A Se substitutional on O in RbAgO2 (C2/c) (1 in every 16 substituted) was studied in B3LYP, where its calculated largest gap near EF equals 2.693 eV and its calculated energy gap between occupied and unoccupied states equals 2.693 eV.
Within PBE0@PBE, LiNbF6 (R-3) is found to have a calculated largest gap near EF of 8.867 eV and a calculated energy gap between occupied and unoccupied states of 8.867 eV.
Within DFT-HSE06, BaCuBi (P63/mmc) is found to have a calculated largest gap near EF of 0.284 eV and a calculated energy gap between occupied and unoccupied states of 0.284 eV.
Within DFT-HSE06, Ta substituting for Ti in half-Heusler TiRhSb (F-43m) (1 in 8) is found to have a calculated largest gap near EF of 1.411 eV and a calculated energy gap between occupied and unoccupied states of 0.000 eV.